Computed values

When ordered Zr<sub>0.5</sub>Ti<sub>0.5</sub>V<sub>2</sub>Si<sub>6</sub> (P2, #3) is calculated with GGA-PBEsol, the calculated band gap is 0.00 eV.
When Al<sub>3</sub>B<sub>3</sub>N<sub>5</sub>As (P3m1, #156) is calculated with HSE (remark: doubtful: the cells may differ in a second way, such as a distortion that only some of them made, so their differences needn't come from the stated change), the calculated band gap is 0.00 eV.
When ZnSiS<sub>3</sub> (Cc, #9) (uniaxial [001] strain of +3%, laterally clamped) is calculated with PBE0@PBE, the calculated band gap is 4.33 eV.
We ran GW (G0W0@PBE) on anatase TiO<sub>2</sub> (I4<sub>1</sub>/amd, #141) (uniaxial [001] strain of +2%, laterally clamped) and found that its calculated band gap is 3.70 eV. Experiment gives unstrained TiO2 (anatase, I41/amd) a band gap of 3.2 eV (bulk).